crystal & space group & system & functional & remark & result \\
\hline
Hf$_{3}$Ta$_{4}$C$_{7}$ & R$\bar{3}$m, #166 & B substituting for C (B$_{C}$) (site 4 of 4), 14.3% B & r²SCAN+SOC & - & D(E) averaged from about 0.4 eV below to about 0.4 eV above E$_{F}$ 0.243 states/eV per atom \\
Pd20Te7 & R-3 & - & LDA & - & D(E) averaged from about 0.4 eV below to about 0.4 eV above E$_{F}$ 0.457 states/eV per atom \\
AgIn$_{2}$SbTe$_{2}$ & Cm, #8 & Zn substituting for In (Zn$_{In}$), 1 in 12 & HSE06 & - & computed largest eigenvalue gap in the neighborhood of the Fermi level 0.418 eV; computed energy gap between occupied and unoccupied states 0.000 eV \\
ordered Ta$_{0.5}$Nb$_{0.5}$C & P4/nmm, #129 & - & PBEsol & - & ΔH$_{f}$ -0.66 eV atom⁻¹ \\
Pt$_{5}$S$_{3}$Se$_{5}$Te$_{2}$ & P3m1, #156 & Bi substituting for Se (Bi$_{Se}$) (site 5 of 5), 20% Bi & r²SCAN+D3(BJ) & - & D(E) averaged from about 0.4 eV below to about 0.4 eV above E$_{F}$ 0.271 states/eV per atom \\
TiWMo2Si8 & No. 123 & neutral Si vacancy (next to 1 Mo, 5 Si and 4 Ti), 48-atom cell & optB88-vdW & - & D(E) averaged from about 0.4 eV below to about 0.4 eV above E$_{F}$ 0.301 states/eV per atom \\
Hf$_{2}$MoPtSi$_{2}$ & Pmn2$_{1}$, #31 & (110)-oriented surface, 9.7 Å film & r²SCAN+rVV10 & - & surface energy per unit area 2.61 J/m^2 \\
Pd$_{6}$SnSb$_{2}$ & P$\bar{6}$2m, #189 & - & r²SCAN+SOC & doubtful & D(E) averaged from about 0.4 eV below to about 0.4 eV above E$_{F}$ 0.364 states/eV per atom \\